Calculations on diffusion of the pair of substitutional Ta and a vacancy on Si sites along the Σ11 (113)[1-10] symmetric tilt grain boundary in fluorite NiSi2 with GGA-PBEsol (remark: not checked against measurements) yield a defect segregation energy, E_seg, from the NiSi2 bulk to the boundary (negative for attraction) of -1.69 eV.